DFT results

Calculations on CaNbVIr2 (I-4m2) with r2SCAN meta-GGA yield an asymptotic Curie temperature of 26 K.
Calculations on C6H2KN3O7 (P2_1/m) with r2SCAN + SOC yield a Seebeck coefficient α (undoped, direction of maximum σ, T = 900 K) of 921 μV K⁻¹ and an intrinsic thermopower along the third most conductive direction at 900 K of -806 μV K⁻¹.
With r2SCAN meta-GGA, we obtain for Sr4Ir6O19 (I23) a magnitude of e²qQ/h at the Ir site of 395 MHz and a maximum iridium nuclear quadrupole resonance (NQR) frequency of 198 MHz.
With r2SCAN meta-GGA, we obtain for the 197Au Mössbauer effect in CaMg2Au2Ga2 (R-3m) an Au Mössbauer ΔEQ of 1.93 mm/s, an Au-site Vzz of 18.2 ×10²¹ V/m² and an EFG asymmetry (Au) of 0.00.